Crystal  Space group  Method  Share of polar phonons in the pure crystal's scattering of holes at 300 K [%]  Ratio of the best axis's peak power factor with holes at 300 K by AMSET to the worst axis's at that doping  Peak power factor with holes at 300 K by AMSET along the best axis [μW/(cm K²)]  Conductivity with 10¹⁹ holes per cm³ at 300 K by AMSET [S/cm]  Mobility with 10¹⁹ holes per cm³ at 300 K by AMSET [cm²/(V s)]
tetragonal TlInTe2  I4/mcm  AMSET without the carriers' screening of phonons (r2SCAN's bands fitted to HSE06's, with spin-orbit coupling)  97  3.1  3.5  50  31
triclinic Pb₅Ti₅O₁₄  P1  AMSET without the carriers' screening of phonons (r2SCAN's bands fitted to HSE06's, with spin-orbit coupling)  69  3.5  3.3  5  3
orthorhombic MgGeN2  Pna21  AMSET without the carriers' screening of phonons (r2SCAN's bands fitted to HSE06's, with spin-orbit coupling)  55  3.3  8.9  37  23
tetragonal BaSe₂S  P4̄2₁m  AMSET (r2SCAN's bands fitted to HSE06's, with spin-orbit coupling)  96  10.3  28.7  9  6
Pb2Ti4O9F2  C2/m  AMSET without the carriers' screening of phonons (r2SCAN's bands fitted to HSE06's, with spin-orbit coupling)  98  81.1  6.5  11  7
tetragonal Ga₄GeSb₂Te  I4̄2m  AMSET without the carriers' screening of phonons (r2SCAN's bands fitted to HSE06's, with spin-orbit coupling)  82  1.0  21.1  359  224
Ta2Ni3S8  Pbam  AMSET without the carriers' screening of phonons (r2SCAN's bands fitted to HSE06's, with spin-orbit coupling)  84  68.8  38.1  35  22
orthorhombic CdBeSe₂  Pna2₁  AMSET without the carriers' screening of phonons (r2SCAN's bands fitted to HSE06's, with spin-orbit coupling)  97  1.0  4.3  32  20
ZnIn2SnP4  I-42m  AMSET without the carriers' screening of phonons (r2SCAN's bands fitted to HSE06's, with spin-orbit coupling)  86  1.0  22.5  137  85
rhombohedral CaGa₂N₂  R3̄m  AMSET without the carriers' screening of phonons (r2SCAN's bands fitted to HSE06's, with spin-orbit coupling)  93  7.9  17.9  159  99
antifluorite dimagnesium germanide  Fm3̄m  AMSET without the carriers' screening of phonons (r2SCAN's bands fitted to HSE06's, with spin-orbit coupling)  93  1.0  23.3  144  90
monoclinic CaSc₂Te₄  P2/m  AMSET without the carriers' screening of phonons (r2SCAN's bands fitted to HSE06's, with spin-orbit coupling)  98  4.8  4.7  139  87
orthorhombic Mg₂GeSe₄  Pnma  AMSET without the carriers' screening of phonons (r2SCAN's bands fitted to HSE06's, with spin-orbit coupling)  98  4.0  4.6  20  12